Computed values

* β-SiC, interstitial Ta atom, defect charge +3, concentration 1e20 cm⁻³, carrier-phonon scattering not included: PBEsol (partly with r²SCAN force constants) + T-matrix and Boltzmann transport (remark: the same calculation in r2SCAN missed its lab check on dopants that give free carriers; the defect's scattering is probably a little low; may not be converged in the phonon mesh; from a small supercell, whose images affect the defect strongly; rough, as a distortion around the defect is nearly unstable) κL reduction at room temperature 79 %, defect-induced thermal resistivity at room temperature 7.7 m K/kW